{"formula": "TlTaS2", "sg": "P63/mmc", "xc": "rev-vdW-DF2", "atomic volume [Å3/atom]": 20.7}
{"formula": "LiMnVO4", "sg": "Cmcm", "xc": "PBEsol+DMFT at 600 K, paramagnetic", "largest single-axis instantaneous local moment from dynamical mean-field theory [Bohr magnetons]": 4.82, "largest persistent on-site moment along one axis in the paramagnetic DMFT solution [Bohr magnetons]": 4.8, "paramagnetic DFT+DMFT gap [eV]": 2.5}